Calculations on the reaction Al-O + H2O → Al-OH + H-O of one molecule with one Al-O bond in amorphous phase of Zr2Al2O7 (at one 1.82 Å bond picked as typical, with the attacked Al bonded to 5 O, and the leaving O to 1 Al and 2 Zr at angles of 108° and 136° to the bond, in the product) with r2SCAN+rVV10 (remark: a learned potential made the glass; other bonds change too; the attacked bond doesn't fully break) yield a Bader charge of the attacked Al of 2.52 e, a Bader charge of the leaving O of -1.40 e, a Bader charge of the molecule's O of -1.48 e and a Bader charge of the transferred H of 0.64 e.
Calculations on the reaction Al-N + NH3 → Al-NH2 + H-N of one molecule with one Al-N bond in amorphous phase of AlN (at one 1.9 Å bond picked as typical, with the attacked Al bonded to 4 N, and the leaving N to 4 Al at angles of 112°, 116° and 121° to the bond, at the transition state) with r2SCAN+rVV10 (remark: a learned potential made the glass; other bonds change too; the attacked bond doesn't fully break) yield a Bader charge of the attacked Al of 2.41 e, a Bader charge of the leaving N of -2.23 e, a Bader charge of the molecule's N of -1.53 e and a Bader charge of the transferred H of 0.46 e.
With r2SCAN+rVV10, we obtain for the reaction Al-O + NH3 → Al-NH2 + H-O of one molecule with one Al-O bond in amorphous Al2O3 (at one 1.88 Å bond picked for a low transition state, with the attacked Al bonded to 5 O, and the leaving O to 3 Al at angles of 94° and 131° to the bond, in the product) (remark: a learned potential made the glass; other bonds change too; the attacked bond doesn't fully break) a Bader charge of the attacked Al of 2.51 e, a Bader charge of the leaving O of -1.52 e, a Bader charge of the molecule's N of -1.64 e and a Bader charge of the transferred H of 0.65 e.